{"compound": "fluorinated monoclinic HfO2(-111) with 18.3 × 10¹⁴ F atoms/cm²", "system": "one impact of a neutral 50 eV Ne atom, impinging normally, impact parameters 1.14 Å (F, 1.0 Å above the top) and 1.30 Å (Hf, 0.5 Å below the top), slab 0 K, at the peak-force instant for the projectile", "method": "PBEsol on r²SCAN geometries", "remark": "not checked against measurements; one trajectory, not a mean", "PE vs. resting slab + distant projectile [eV]": 21.95}
{"compound": "amorphous In-Ga-Zn oxide (In:Ga:Zn = 10:1:1)", "system": "O atom (bonded to 4 In; 3.95 Å from the defect) at interstitial H (charge -1; as H on metal; nearest metals In at 1.8 Å, Zn at 2.7 Å, In at 2.9 Å, In at 3.3 Å and Ga at 3.3 Å)", "method": "DFT (r2SCAN)", "remark": "not checked against measurements; a learned potential made the glass; the structure isn't a minimum in HSE06; usually not the lowest form at this charge; without the cell's charged background, about 0.2 eV higher per unit of positive charge; with the core hole its sign may differ", "O 1s BE shift (initial state only) vs. mean O BE of the defect-free film [eV]": -0.08, "O 1s binding energy shift in the initial-state approximation, relative to the same atom without the defect [eV]": -0.04}